Simulation summary

Task: estimate the learned potential, on a structure that it relaxed and DFT didn't result for the (101) face of orthorhombic CoP.
Answer: adsorption energy of C by a learned potential, on a structure that it relaxed and DFT didn't 2.68 eV, adsorption energy of CH3 by a learned potential, on a structure that it relaxed and DFT didn't 0.32 eV and adsorption energy of C less that of CH3 by a learned potential, on a structure that it relaxed and DFT didn't 2.36 eV